First-principles data

CSi3 (P-4m2, no. 115) (+0.8% (001) biaxial strain) was studied in M06-SX, where its calculated VBM–CBM gap equals 0.00 eV.
Within mBJ, CdMg4O6Zn (P-3m1, no. 164) is found to have a directionally averaged hole effective mass (harmonic mean) of 1.880 mₑ and a 50th-percentile optical transition energy of 12.50 eV.
Within DFT-PBEsol, BaLa2Si4SrZn4 (C2/m, no. 12) is found to have a density of states within about 0.4 eV of the Fermi energy of 0.461 states/eV per atom, a polycrystalline shear modulus in the Voigt-Reuss-Hill approximation of 45.93 GPa, a polycrystalline Young's modulus (Hill) of 111.7 GPa, a maximum zone-centre vibrational frequency of the computational cell of 317.1 1/cm, an excess enthalpy over a mechanical mixture of P-3m1 BaLaZn2Si2 and P-3m1 SrLaZn2Si2 of 4.339 meV atom⁻¹ and a ν_VRH of 0.216.
CuSScSe (P3m1, no. 156) was studied in DFT (LDA) (remark: doubtful: it includes the strain energy of another functional's geometry), where its ΔH_f equals -1.26 eV per atom.